First-principles data

According to r2SCAN meta-GGA, La6Ir3O (Cmc21) has an average QTAIM atomic volume of La of 25.7 Å^3, an average QTAIM atomic volume of Ir of 37.5 Å^3 and an average QTAIM atomic volume of O of 16.3 Å^3.

At the r2SCAN meta-GGA level, LaIr2O6 (P-31m) shows an average QTAIM atomic volume of La of 19.4 Å^3, an average QTAIM atomic volume of Ir of 12.0 Å^3 and an average QTAIM atomic volume of O of 13.2 Å^3.

According to r2SCAN meta-GGA, BaFeNiAs2 (I-4m2) has an average QTAIM atomic volume of Ba of 26.3 Å^3, an average QTAIM atomic volume of Fe of 12.8 Å^3, an average QTAIM atomic volume of Ni of 13.9 Å^3 and an average QTAIM atomic volume of As of 25.0 Å^3.

At the r2SCAN meta-GGA level, orthorhombic perovskite calcium ruthenium trioxide shows an average QTAIM atomic volume of Ca of 11.0 Å^3, an average QTAIM atomic volume of Ru of 10.6 Å^3 and an average QTAIM atomic volume of O of 11.7 Å^3.

According to r2SCAN+rVV10, Tl2SrPuS4 (P2/m) has an average QTAIM atomic volume of Tl of 30.7 Å^3, an average QTAIM atomic volume of Sr of 18.4 Å^3, an average QTAIM atomic volume of Pu of 19.3 Å^3 and an average QTAIM atomic volume of S of 30.0 Å^3.

According to r2SCAN+rVV10, C16H32N4O8S2 (P-1) has an average QTAIM atomic volume of C of 9.6 Å^3, an average QTAIM atomic volume of H of 4.7 Å^3, an average QTAIM atomic volume of O of 17.7 Å^3, an average QTAIM atomic volume of N of 14.3 Å^3 and an average QTAIM atomic volume of S of 5.1 Å^3.

According to r2SCAN meta-GGA, Fe3RhAs8 (P2/m) has an average QTAIM atomic volume of Fe of 10.9 Å^3, an average QTAIM atomic volume of Rh of 15.5 Å^3 and an average QTAIM atomic volume of As of 17.7 Å^3.

According to r2SCAN meta-GGA, Zr8ON2 (C2/m) has an average QTAIM atomic volume of Zr of 19.7 Å^3, an average QTAIM atomic volume of O of 10.3 Å^3 and an average QTAIM atomic volume of N of 12.7 Å^3.

According to r2SCAN meta-GGA, HfTiP2 (P-3m1) has an average QTAIM atomic volume of Hf of 13.0 Å^3, an average QTAIM atomic volume of Ti of 9.8 Å^3 and an average QTAIM atomic volume of P of 22.1 Å^3.

At the r2SCAN meta-GGA level, Ti3Ni2Pd (P4/mmm) shows an average QTAIM atomic volume of Ti of 10.5 Å^3, an average QTAIM atomic volume of Ni of 16.5 Å^3 and an average QTAIM atomic volume of Pd of 20.6 Å^3.

According to r2SCAN meta-GGA, La3Fe2Si7 (Cmmm) has an average QTAIM atomic volume of La of 20.4 Å^3, an average QTAIM atomic volume of Fe of 14.3 Å^3 and an average QTAIM atomic volume of Si of 19.7 Å^3.

At the r2SCAN meta-GGA level, ZrTaRh2 (Amm2) shows an average QTAIM atomic volume of Zr of 13.0 Å^3, an average QTAIM atomic volume of Ta of 14.8 Å^3 and an average QTAIM atomic volume of Rh of 20.2 Å^3.

According to r2SCAN meta-GGA, CrPd6Al (Cmmm) has an average QTAIM atomic volume of Cr of 10.6 Å^3, an average QTAIM atomic volume of Pd of 16.7 Å^3 and an average QTAIM atomic volume of Al of 6.6 Å^3.

At the r2SCAN meta-GGA level, platinum pyrophosphate (P-1) shows an average QTAIM atomic volume of Pt of 12.1 Å^3, an average QTAIM atomic volume of P of 2.8 Å^3 and an average QTAIM atomic volume of O of 14.5 Å^3.

According to r2SCAN meta-GGA, MgZn2-type UNi2 has an average QTAIM atomic volume of U of 18.5 Å^3 and an average QTAIM atomic volume of Ni of 12.1 Å^3.

According to r2SCAN meta-GGA, Sc4Ni3Cu (P4/mmm) has an average QTAIM atomic volume of Sc of 11.0 Å^3, an average QTAIM atomic volume of Ni of 20.7 Å^3 and an average QTAIM atomic volume of Cu of 21.3 Å^3.